Calculated properties

Formula	Theory	Remark	ΔE_max of the proposed path vs. adsorbed reactant [eV]
surface step cyclo[CH(SiI2)CHCHCHCH]* → (Cp)* + SiI2* on the Si-terminated ZrSi2(021) surface (axes c < a < b)	rev-vdW-DF2	this method missed its lab check; the barrier may be far too high, as the top wasn't joined to the reactant; no saddle, as the path falls straight to the products	0.26